Computed values

Task: estimate the HSE06+D3(BJ) result for NiPt3Te8 [No. 166].
Answer: calculated band gap 0.0 eV

Task: estimate the HSE03 result for Sn2SrSe3 [No. 71] (+2.4% strain along the [010] axis, no transverse cell relaxation).
Answer: calculated band gap 0.9 eV

Task: estimate the HSE result for GaIn4P3As2 [No. 44] (+1% isotropic strain within the (001) plane).
Answer: calculated band gap 1.0 eV

Q: What does HSE06@PBE give for Ga4TeSe3 [No. 186] ([1-100] axis strained uniaxially by +1.5%)?
A: The calculated band gap is 0.9 eV.

Q: What does LDA give for WCoAs2 [No. 194] (cell parameters taken from CoWP2)?
A: The calculated band gap is 0.0 eV.

Task: estimate the LDA result for Cd3HgSe4 [Pm] (-1.2% biaxial strain in the (100) plane).
Answer: calculated band gap 0.0 eV

Task: estimate the r²SCAN result for InAu6Sb [No. 25] ([100] axis strained uniaxially by -1.5%).
Answer: calculated band gap 0.0 eV

Task: estimate the r2SCAN+D3(BJ) result for SnH2F2 [C2/c] (at 4 GPa).
Answer: calculated band gap 5.2 eV

Q: What does optB86b-vdW give for Al12Cr [No. 204] (cell parameters taken from CrPd12)?
A: The calculated band gap is 0.0 eV.

Q: What does GGA-PBEsol give for Bi2Ga4SeS [No. 119]?
A: The calculated band gap is 0.0 eV.

Q: What does HSE give for Pt6Sr2Si [No. 12] ([100] axis strained uniaxially by +1.5%)?
A: The calculated band gap is 0.0 eV.

Q: What does GGA-PBEsol give for antiperovskite SnCa3O (P = 0.5 GPa)?
A: The calculated band gap is 0.0 eV.